DFT results

According to r²SCAN+rVV10, WVS2Se2 (space group P3m1, trigonal) has a mass per unit volume of 6.716 g/cm^3, an average distance from each atom to its closest neighbor of 2.449 angstrom, a cell parameter a of 3.252 angstrom, a unit-cell parameter c of 12.33 angstrom and a V-site bond length averaged over the 6 nearest neighbours of 2.357 angstrom.
According to PBEsol, FePdPtAu5 (space group Pmm2, orthorhombic) (remark: not the ground state) has a mass per unit volume of 17.56 g/cm^3, an average distance from each atom to its closest neighbor of 2.769 angstrom, a cell parameter a of 3.893 angstrom, a lattice constant b of 4.040 angstrom, a unit-cell parameter c of 8.072 angstrom and a Pd-site bond length averaged over the 12 nearest neighbours of 2.804 angstrom.
At the r²SCAN level, In2B2P3Sb (space group R3m, rhombohedral) shows a mass per unit volume of 4.798 g/cm^3, an average distance from each atom to its closest neighbor of 2.185 angstrom, a cell parameter a of 3.818 angstrom, a unit-cell parameter c of 38.32 angstrom and a mean first-shell distance at the In site of 2.466 angstrom.
Experiment gives LiGaSe2 (Pna21) a density of 4.24 g/cm³ (single crystal, calculated from X-ray cell). According to r²SCAN+D3(BJ), LiGaSe2 (space group P4/nmm, tetragonal) (Pccm configuration, 0% heteroatomic pairs) has a mass per unit volume of 5.005 g/cm^3, an average distance from each atom to its closest neighbor of 2.577 angstrom, a cell parameter a of 4.496 angstrom and a unit-cell parameter c of 7.700 angstrom.